First-principles data

| crystal | symmetry | method | directional harmonic mean hole mass ⟨1/m_h*⟩⁻¹ [m0] |
|---|---|---|---|
| tetragonal As1 B4 P2 Sb1 | P-4m2, tetragonal | mBJ | 0.285 |